Simulation summary

formula; symmetry; method; formation energy [eV atom⁻¹]
hexagonal Zr₅In; P-62m, hexagonal; DFT-HSE06; -0.1
TaNiGa; F-43m; MS-PBEl; -0.4